BaMgS2 in Cmcm | HSE06 | ΔH_f -1.91 eV atom⁻¹
Os3As2 in P-3m1 | r²SCAN | ΔH_f 0.45 eV atom⁻¹